{"compound": "tetragonal intermetallic TiNi₂ZnAl₄", "space_group": "I4/mmm", "system": "Ti-site Mo, substituted fraction x = 1/4", "method": "r²SCAN", "substitution energy E_sub [eV]": 0.29}
{"compound": "Hf5Ga2Sb", "space_group": "Fmmm", "system": "Sn substituting for Sb, 1 in 4", "method": "HSE", "substitution energy E_sub [eV]": 0.63}